At the DFT-r2SCAN level, LaGaV2O8 [P-3m1] shows an ab-plane effective electron mass of 2.9 m_0 and a me*[001] of 33 m_0.
According to r2SCAN+U, Sr3LaMnCrO8 [Amm2] has a local magnetic moment on Mn of 2.51 μ_B and a local magnetic moment on Cr of -2.34 μ_B.
According to r2SCAN+rVV10, KTl2NdBr6 [R3] (remark: 4f levels left out) has a calculated smallest valence-to-conduction band separation at the same k-point of 4.28 eV.
According to DFT-r2SCAN, Y3Pt2Sn3 [Cmcm] has a worst-axis ρ0λ of 55.5 ×10⁻¹⁶ Ω m².